Computed values

melt-quenched amorphous InGaZnO4 (quench rate 270 K/ps), Zn atom (bonded to 5 O; 3.03 Å from the defect) at interstitial H (charge +1; as a hydroxyl; nearest metals Ga at 2.3 Å, Ga at 2.7 Å, Zn at 2.7 Å, In at 2.8 Å and Zn at 3.0 Å)
functional: r2SCAN
remark: not checked against measurements; a learned potential made the glass; without the cell's charged background, about 0.2 eV higher per unit of positive charge; with the core hole its sign may differ
Zn 1s binding energy shift in the initial-state approximation, relative to the Zn mean in the pristine film: -0.02 eV
change in the atom's initial-state Zn 1s binding energy on introducing the defect: 0.15 eV